At the DFT-r2SCAN level, Na₂NiIrO₄ (sodium nickel iridium oxide) (space group P2/m) shows a paramagnetic Curie temperature θ_p of -24 K.
According to r2SCAN with spin–orbit coupling, LaY2Co2 (space group C2/c) has an yttrium orbital moment m_orb for the [−0.29 0 1] spin direction of -0.003 μ_B, a cobalt orbital moment m_orb for the [−0.29 0 1] spin direction of 0.051 μ_B, a μ_orb of Y (spins ∥ b) of 0.005 μ_B and a μ_orb of Co (spins ∥ b) of 0.049 μ_B.
At the r2SCAN+rVV10 level, CdAl₄Sb₄S (space group R3m) shows an rms atomic displacement of cadmium per Cartesian direction at 298 K of 0.131 Å, an rms atomic displacement of aluminum per Cartesian direction at 298 K of 0.110 Å, an rms atomic displacement of antimony per Cartesian direction at 298 K of 0.105 Å and an rms atomic displacement of sulfur per Cartesian direction at 298 K of 0.110 Å.
According to r2SCAN+rVV10, K₂Hg₂Br₅ (potassium mercury bromide) (space group C2/m) has a Hg-site V_zz of 23.2 ×10²¹ V/m² and a mercury electric field gradient (EFG) asymmetry parameter of 0.54.
At the r2SCAN with spin–orbit coupling level, β-InSe (space group P63/mmc) (remark: The undoped crystal's own electrons and holes change the coefficient by 10 μV/K or more up to 10¹⁸ per cm³ at 900 K, and the second set's often at heavier doping and lower temperature too. Those values hang on the gap, and on giving electrons and holes the same relaxation time. r2SCAN usually makes a gap too narrow. HSE06 gives these bands a gap of 1.18 eV) shows a thermopower S (undoped, c direction, 900 K) of -25 uV/K.
At the DFT-r2SCAN level, BaRhGe₃ (barium rhodium germanide) (space group I4mm) shows an energy of the lowest plasmon mode of 12.28 eV and a spectral width of the hyperbolic regime of 0.00 eV.
At the GW (G0W0@r2SCAN) level, cubic lanthana (space group Ia3̄) shows a calculated E_gap of 5.28 eV. Experimentally, La2O3 (C-form, Ia-3) has an optical gap of 5.6 eV (film, onset of strong absorption, UV absorption edge).
According to r2SCAN with spin–orbit coupling, intermetallic Ti₂CoPd₉ (space group P4/mmm) has a magnetocrystalline anisotropy constant of -0.43 MJ/m³ and an E_MCA of -0.47 meV per magnetic atom.
According to r2SCAN+rVV10, Cs₄Au₆S₅ (cesium gold sulfide) (space group P31m) has an Au-site V_zz of -54.0 ×10²¹ V/m², a gold electric field gradient (EFG) asymmetry parameter of 0.08, an Au quadrupolar coupling constant C_Q (absolute value) of 714 MHz and a highest nuclear quadrupole resonance frequency of gold of 357 MHz.
According to HSE06 with spin–orbit coupling, Sr₄Bi₆O₁₉ (strontium bismuth oxide) (space group I23) (remark: The holes are so heavy that they may hop rather than move in bands, which the calculation assumes) has a Seebeck coefficient α at 900 K without doping of -837 uV/K.
According to DFT-r2SCAN, CaLaAg (space group I4mm) has a NN Ca–Ag separation of 3.19 Å and a NN La–Ag separation of 3.25 Å.
According to DFT-HSE06, Ba₃MgPt₂O₉ (barium magnesium platinum oxide) (space group P6₃/mmc) has a calculated E_gap of 0.43 eV.
At the DFT-r2SCAN level, intermetallic CeCu₂Al₅ (space group Immm) shows an imaginary part of the dielectric constant due to interband transitions at 3 eV of 21 and an imaginary part of the dielectric constant due to interband transitions at 5 eV of 6.9.
According to DFT-r2SCAN, intermetallic Sc₃Au₂Zn₇ (space group R3̄m) has an Au-site V_zz of -5.41 ×10²¹ V/m², a gold electric field gradient (EFG) asymmetry parameter of 0.00, an Au quadrupolar coupling constant C_Q (absolute value) of 71.6 MHz and a highest nuclear quadrupole resonance frequency of gold of 35.8 MHz.
According to r2SCAN with spin–orbit coupling, Sc2Co2Ge (space group Immm) has a μ_orb of Sc (spins ∥ b) of -0.011 μ_B, a μ_orb of Ge (spins ∥ b) of 0.003 μ_B, a Sc orbital magnetic moment (spin quantization axis along c) of -0.006 μ_B, a Co orbital magnetic moment (spin quantization axis along c) of 0.054 μ_B and a Ge orbital magnetic moment (spin quantization axis along c) of 0.001 μ_B.
According to r2SCAN+rVV10, Pt (001) on top of Si₃N₄ (101̄0) (α-silicon nitride structure) (remark: this method failed its lab check) has a work of separation (WoS) of 2.25 J m-2, a work of adhesion (capped at twice the metal surface energy) of 2.25 J m-2 and a contact angle θ of 93 degrees.
At the DFT-r2SCAN level, Y3Mg3PdAu2 (space group P-62m) shows an Au-site V_zz of 15.7 ×10²¹ V/m² and a gold electric field gradient (EFG) asymmetry parameter of 0.00.
According to r2SCAN with spin–orbit coupling, intermetallic Co₃Ni (space group Pmm2) has a magnetocrystalline anisotropy constant of 0.44 MJ/m³, an E_MCA of 0.029 meV per magnetic atom, an anisotropy field of 0.66 T, a κ (magnetic hardness) of 0.44 and an upper bound on (BH)_max of 539 kJ/m³.
According to r2SCAN with spin–orbit coupling, TiFeP (titanium iron phosphide) (space group P6̄2m) has a magnetocrystalline anisotropy constant of -0.26 MJ/m³ and an E_MCA of -0.060 meV per magnetic atom.
According to DFT-r2SCAN, Y₅IrGe₂ (yttrium iridium germanide) (space group Pnma) has an Ir-site V_zz of 36.1 ×10²¹ V/m², an iridium electric field gradient (EFG) asymmetry parameter of 0.68, an Ir quadrupolar coupling constant C_Q (absolute value) of 711 MHz and a highest nuclear quadrupole resonance frequency of iridium of 382 MHz.
At the GW (G0W0@r2SCAN) level, K₂NaMoF₆ (potassium sodium molybdenum fluoride) (space group Fm3̄m) shows an absolute energy difference between the majority- and minority-spin VBMs of 4.72 eV.
At the r2SCAN with HSE06 band edges level, substitutional niobium on the zirconium site (NbZr) in La₄Zr₃O₁₂ (lanthanum zirconium oxide) (space group P1) (Wyckoff position 1a (0.72, 0.41, 0.88)) shows a trap level E_t − E_v (2-/3-) of 4.84 eV and a trap depth E_c − E_t (2-/3-) of 0.63 eV.
According to DFT-r2SCAN, the 197Au Mössbauer spectrum of SrAu₄Sb (strontium gold antimonide) (space group F4̄3m) has a quadrupole splitting (QS) at the Au site of -2.64 mm/s, an Au-site V_zz of -24.9 ×10²¹ V/m² and a gold electric field gradient (EFG) asymmetry parameter of 0.00.
At the DFT-r2SCAN level, the Si–AlO₀.₆N₀.₆ interface (remark: a learned potential made the glass; this method failed its lab check) shows an insulator density of 3.007 g/cm^3 and an electronic dielectric constant of the gate insulator of 3.534.